DFT results

Q: What does r2SCAN+U give for the (110) face of LuMoO4 (C2/c) (terminated by LuO over O)?
A: The perpendicular relaxation of the outermost oxygen atoms away from the slab's central plane is 0.29 Å and the perpendicular relaxation of the outermost lutetium atoms away from the slab's central plane is -0.35 Å.

Task: estimate the DFT (r2SCAN) result for the (100) face of K3AuSn4 (Pmmn) (terminated by Sn over K3AuSn2, from the bulk band edges).
Answer: electron affinity 3.1 eV

Q: What does r2SCAN+rVV10 give for TlAu3O6 (C2/m)?
A: The electron affinity of the monolayer is 4.80 eV, the layer thickness between outermost atomic planes is 1.65 Å, the bulk interlayer spacing is 3.51 Å and the shortest interlayer contact is 2.68 Å.

Task: estimate the DFT (r2SCAN) result for the (10-1) face of CsDyMo2O8 (P2/c) (terminated by a half-occupied layer of O over O, from the bulk band edges) (remark: 4f levels left out).
Answer: valence band maximum below the vacuum level 7.7 eV

Task: estimate the r2SCAN+rVV10 result for GaCl (C2/m).
Answer: bulk interlayer spacing 5.28 Å and shortest interlayer contact 3.30 Å

Q: What does hybrid DFT (HSE06) give for interstitial Te in rock-salt BaTe (Fm-3m) (remark: further charges may be stable)?
A: The E(+2/0) - E_VBM is 0.28 eV and the E_CBM - E(+2/0) is 2.02 eV.

Task: estimate the hybrid DFT (HSE06) result for the carbon–carbon complex (C_Si–C_Si) in Si.
Answer: E(0/−1) - E_VBM 0.54 eV, E_CBM - E(0/−1) 0.60 eV, E(−1/−2) - E_VBM 0.94 eV and E_CBM - E(−1/−2) 0.20 eV

Task: estimate the r2SCAN with HSE06 band edges result for K on Ba's site in BaSr2O3 (Immm) (remark: further charges may be stable).
Answer: E(0/−1) - E_VBM 0.62 eV and E_CBM - E(0/−1) 3.30 eV

Q: What does r2SCAN+rVV10 give for a random solid solution of ZnTeS (S fraction 0.622) (F-43m)?
A: The formation energy per atom is -0.8 eV atom⁻¹.

Q: What does DFT (r2SCAN) give for the (010) face of Sc2CrIrO8 (Cmmm) (terminated by 2 O over Sc2CrIrO4)?
A: The local moment on the chromium atoms nearest the surface is 1.58 μB and the local moment on the iridium atoms nearest the surface is 0.90 μB.

Q: What does r2SCAN+rVV10 with HSE06 band edges give for an oxygen-for-arsenic substitution (O_As) in SrLaAsSe (R3m)?
A: The E(+1/0) - E_VBM is 1.35 eV and the E_CBM - E(+1/0) is 0.02 eV.

Q: What does hybrid DFT (HSE06) give for a random alloy of AgInSe0.5S1.5 (I-42d)?
A: The calculated fundamental gap including spin–orbit effects is 1.31 eV and the calculated bowing parameter b of the energy gap is 0.03 eV.

Q: What does r2SCAN with HSE06 band edges give for a carbon-for-arsenic substitution (C_As) in Al5As3S3 (Pmm2) (site 1c at 0.5 0 0.26, in the growth that favours it most)?
A: The defect formation enthalpy with the Fermi energy at midgap is 1.11 eV.

Task: estimate the hybrid DFT (HSE06) result for interstitial oxygen (O_i) in Ca3Ti2O7 (Cmc21).
Answer: E(+2/0) - E_VBM 0.90 eV, E_CBM - E(+2/0) 3.16 eV, E(0/−2) - E_VBM 2.83 eV and E_CBM - E(0/−2) 1.23 eV

Task: estimate the r2SCAN+rVV10 result for the (001) face of CsSmZnTe3 (Cmcm) (terminated by a half-occupied layer of CsZnTe over Te).
Answer: E_surf 0.5 J/m²

Task: estimate the hybrid DFT (HSE06) result for the (0001) face of YOCl (R-3m) (terminated by Cl over Y, from the bulk band edges).
Answer: valence band maximum below the vacuum level 8.9 eV

Task: estimate the r2SCAN+rVV10 with HSE06 band edges result for a vacant chlorine site (Va_Cl) in C15H10Cl2O (P-1) (site 2i at 0.07 0.94 0.11, in equilibrium with the phases into which the crystal would decompose) (remark: further charges may be stable).
Answer: defect formation enthalpy with the Fermi energy at midgap 2.12 eV

Q: What does DFT (r2SCAN) give for the (001) face of CrB-type YCo (Cmcm) (terminated by YCo over YCo)?
A: The perpendicular relaxation of the outermost yttrium atoms away from the slab's central plane is -0.04 Å and the perpendicular relaxation of the outermost cobalt atoms away from the slab's central plane is -0.18 Å.

Task: estimate the r2SCAN with HSE06 band edges result for N on Se's site in Ca3SeS2 (P-3m1).
Answer: number of unpaired spins in charge state +1 2, number of unpaired spins in charge state 0 1 and number of unpaired spins in charge state -1 0.00

Q: What does DFT (r2SCAN) give for the (10-10) surface of CaIn2 (P63/mmc) (ending in half a plane of Ca over In)?
A: The direction-averaged surface stress (tensile positive) is 1.8 N/m.

Task: estimate the hybrid DFT (HSE06) result for a random solid solution of Lu0.75Tb0.25VO4 (I41/amd) (remark: 4f levels left out).
Answer: calculated bandgap energy 4.5 eV

Q: What does hybrid DFT (HSE06) give for a zirconium-for-actinium substitution (Zr_Ac) in Rb3Ac2BiS6 (C2/m)?
A: The E(−2/−3) - E_VBM is 3.19 eV and the E_CBM - E(−2/−3) is 0.57 eV.

Q: What does r2SCAN+rVV10 with HSE06 band edges give for phosphorus on the indium site (P_In) in Ba3In2P4 (C2/c)?
A: The ZPL (e⁻ capture at q = +2) is 1.16 eV, the relaxation energy for electron capture in charge state +2 is 0.51 eV, the average phonon energy for electron capture in charge state +2 is 20 meV, the lower bound on the electron–phonon coupling strength (Huang–Rhys S) for electron capture at defect charge +2 is 25.8, the classical barrier height E_b for radiationless electron capture at defect charge +2 is 0.20 eV and the PL peak position for radiative electron capture by the +2 charge state is 0.65 eV.

Task: estimate the r2SCAN+rVV10 result for the (114) face of ordered MgTe0.75Se0.25 (P-4m2) (terminated by Mg4Te3Se over Mg4Te3Se, from the bulk band edges).
Answer: electron affinity 3.4 eV